[HSE06] 3C-SiC (space group F-43m, no. 216), Be-for-Si substitution, 3C polytype, charge -1, spin 1/2, about C3v symmetry, nucleus: Si with 4 C at 1.86 to 1.90 Å, 4.87 Å from the atom with the most spin, mean of 3 alike (remark: the isotropic part lacks core polarization): principal ²⁹Si hyperfine value (smallest in size) = -3.26 MHz, principal ²⁹Si hyperfine value (middle in size) = -3.47 MHz, principal ²⁹Si hyperfine value (largest in size) = -8.23 MHz
[HSE06] Si, B at a substitutional site neighboring Te at a substitutional site, charge 0, spin 1/2, about Cs symmetry, nucleus: Si with 3 Si at 2.33 to 2.34 Å and 1 Te at 2.66 Å, with the most spin, mean of 2 alike (remark: the cell is far too small for this state; sensitive to the k-mesh; the isotropic part lacks core polarization): principal ²⁹Si hyperfine value (smallest in size) = -0.90 MHz, principal ²⁹Si hyperfine value (middle in size) = -0.93 MHz, principal ²⁹Si hyperfine value (largest in size) = -26.8 MHz